First-principles data

When Te_Se in a sheet of In2SeS (1 out of 9) is calculated with HSEsol, the computed largest eigenvalue gap in the neighborhood of the Fermi level is 2.249 eV and the computed HOMO-LUMO energy gap ΔEHL is 2.249 eV.

When neutral V_Sc in Y3Sc2InN6 [P2/m] (supercell size: 24 atoms, reference: pure elements) is calculated with DFT (PBEsol), the formation energy is 9.2 eV.